Compound & Space group & Case & Theory & Product of resistivity and electron mean free path along the c direction [10⁻¹⁶ Ω m²] \\
\hline
SrCu3Si2 & P6/mmm & on the lattice of SrPt3Si2 & DFT (PBEsol) & 8.569 \\